crystal	space group	method	result
Sc2TiO5	Cmc21	Boltzmann equation in r2SCAN+U+rVV10	share of the lattice thermal conductivity that is tunnelling between modes at 300 K by the Boltzmann equation in r2SCAN+U 6.46 %; lattice thermal conductivity in its worst direction at 300 K by the Boltzmann equation in r2SCAN+U 8.06 W/(m K); ratio of the best direction's lattice thermal conductivity to the worst's at 300 K by the Boltzmann equation in r2SCAN+U 1.25; mean width of the phonons, as a share of their frequency, at 300 K by the Boltzmann equation in r2SCAN+U 2.13 %; mean lattice thermal conductivity in r2SCAN+U with dispersion forces at 300 K 9.4 W/(m K)
PdSeO4	C2/c	Boltzmann equation in r2SCAN+U	share of the lattice thermal conductivity that is tunnelling between modes at 300 K by the Boltzmann equation in r2SCAN+U 6.09 %; ratio of the best direction's lattice thermal conductivity to the worst's at 300 K by the Boltzmann equation in r2SCAN+U 3.97; lattice thermal conductivity in its worst direction at 300 K by the Boltzmann equation in r2SCAN+U 1.96 W/(m K); mean width of the phonons, as a share of their frequency, in r2SCAN+U at 300 K 2.8 %; mean lattice thermal conductivity in r2SCAN+U at 300 K 5.03 W/(m K)